Computed values

the decomposition of chemisorbed or physisorbed CHNH₂ to surface-bound CHNH and H on Ni/Si-terminated NiSi(111) was studied in RPBE//rev-vdW-DF2 (remark: not checked against measurements), where its reaction energy relative to isolated adsorbed species, without coadsorbate interactions equals -0.20 eV.